Calculated properties

CsZn4Al5Te12 (P1)
functional: r2SCAN+rVV10
theoretical density: 4.94 g cm⁻³
E<sub>hull</sub> (compound itself excluded from the hull): -11 meV atom⁻¹
crystal binding energy relative to isolated atoms: 3.20 eV per atom

GdLu<sub>2</sub>Al<sub>5</sub>O<sub>12</sub> (I4<sub>1</sub>22, No. 98)
functional: r2SCAN+rVV10
modulus of rigidity (G): 114 GPa
Young's modulus E: 287 GPa

ordered LaIn<sub>0.5</sub>Al<sub>0.5</sub>TaO<sub>5</sub> (C2/c, No. 15)
functional: r2SCAN
formation energy per atom: -3.18 eV per atom

K<sub>3</sub>LiCaCl<sub>6</sub> (R-3c, No. 167)
functional: r2SCAN+rVV10
modulus of rigidity (G): 10 GPa
Young's modulus E: 26 GPa

Co<sub>3</sub>Ni<sub>2</sub>Cu (P4/mmm, No. 123)
functional: r2SCAN
modulus of rigidity (G): 93 GPa
Young's modulus E: 243 GPa

Ta<sub>3</sub>Ga<sub>2</sub>N<sub>2</sub> (P-6m2, No. 187)
functional: r2SCAN
average volume per atom: 13.6 Å^3/atom

Y<sub>2</sub>Pd (I4/mcm, No. 140)
functional: r2SCAN
formation energy per atom: -0.56 eV per atom

sillenite-type Bi<sub>12</sub>AlO<sub>20</sub>
functional: r2SCAN+rVV10
formation energy per atom: -1.46 eV per atom

GaTh<sub>2</sub>N<sub>2</sub> (P4/nmm, No. 129)
functional: LDA
modulus of rigidity (G): 54 GPa
Young's modulus E: 147 GPa

CaPbBi<sub>2</sub>Te<sub>5</sub> (P3m1, No. 156)
functional: r2SCAN
theoretical density: 6.75 g cm⁻³
E<sub>hull</sub> (compound itself excluded from the hull): 185 meV atom⁻¹
crystal binding energy relative to isolated atoms: 2.82 eV per atom
density of states at the Fermi energy: 0.15 per eV per atom

Nb5Co (Cmmm), (151) surface, no spin
functional: r2SCAN
surface energy σ: 2.43 J/m2

CsTi<sub>6</sub>O<sub>6</sub>N<sub>3</sub> (P-31m, No. 162)
functional: PBEsol
modulus of rigidity (G): 42 GPa
Young's modulus E: 110 GPa

CuFe<sub>7</sub>Zr<sub>8</sub>F<sub>48</sub> (C2/m, No. 12)
functional: r2SCAN+U
theoretical density: 3.37 g cm⁻³
E<sub>hull</sub> (compound itself excluded from the hull): 29 meV atom⁻¹

Be<sub>6</sub>CdH<sub>12</sub> (R-3, No. 148)
functional: HSE06
theoretical bandgap: 3.23 eV

MgPd<sub>2</sub>Ga (P4/mmm, No. 123)
functional: r2SCAN
theoretical bandgap: 0.00 eV

KBaBiWO<sub>6</sub> (P2<sub>1</sub>/m, No. 11)
functional: r2SCAN
average volume per atom: 15.8 Å^3/atom

(111) CoNi<sub>3</sub>Si<sub>8</sub> surface (Pm-3m, No. 221), ISPIN = 1
functional: r2SCAN
workfunction: 4.83 eV

Nb<sub>2</sub>Mo<sub>2</sub>Al (R-3m, No. 166)
functional: r2SCAN
formation energy per atom: -0.16 eV per atom

(0001) Sc<sub>2</sub>CI<sub>2</sub> surface (P-3m1, No. 164)
functional: r2SCAN+rVV10
ionization potential (IP): 4.87 eV

IrSiTe (P2<sub>1</sub>/c, No. 14)
functional: r2SCAN+rVV10
average volume per atom: 19.3 Å^3/atom

Sc3AlTe4Se2 (I41/amd)
functional: r2SCAN+rVV10
formation energy per atom: -1.33 eV per atom

WO2 (Pbcn)
functional: r2SCAN+U
theoretical E<sub>g</sub> (direct): 1.17 eV
theoretical fundamental gap including spin–orbit effects: 0.90 eV

RbInO<sub>2</sub> (Pna2<sub>1</sub>, No. 33)
functional: r2SCAN
average volume per atom: 19.5 Å^3/atom

LiCu3Co6O12 (P-31m), (11-20) surface
functional: r2SCAN
surface energy σ: 1.28 J/m2

BaPt50 (I4/m)
functional: r2SCAN
average volume per atom: 15.6 Å^3/atom

Ni<sub>3</sub>GeBi (P-6m2, No. 187)
functional: r2SCAN+rVV10
magnetic moment: 0.00 μB/atom

(100) ScTi<sub>7</sub>N<sub>8</sub> surface (Fm-3m, No. 225)
functional: r2SCAN
surface energy σ: 1.45 J/m2

β-Li3TaO4 (C2/c), (010) surface
functional: r2SCAN
surface energy σ: 0.74 J/m2

CeSc2In9(BO3)12 (P3), neutral O vacancy, O-rich
functional: r2SCAN
energy of formation: 5.54 eV

Li<sub>3</sub>SrAlO<sub>4</sub> (P-1, No. 2)
functional: r2SCAN
theoretical density: 3.42 g cm⁻³
E<sub>hull</sub> (compound itself excluded from the hull): 2 meV atom⁻¹
crystal binding energy relative to isolated atoms: 5.04 eV per atom

Ru<sub>2</sub>ZnAl<sub>2</sub> (I4mm, No. 107)
functional: r2SCAN
modulus of rigidity (G): 95 GPa
Young's modulus E: 243 GPa

K2Pt2In (P-3m1)
functional: r2SCAN+rVV10
formation energy per atom: -0.25 eV per atom